Computed values

Ba2Au4ZnGaIn2 in C222, +1% biaxial strain in the (001) plane by BEEF-vdW => average volume per atom 27 Å³ per atom
TiAgGa2 in P4/mmm, No. 123 by r²SCAN => average volume per atom 16 Å³ per atom